## 3R-ZrCl2 [R3m]
r2SCAN+rVV10, averaged at 300 K results
mean hole mass: 0.701 mₑ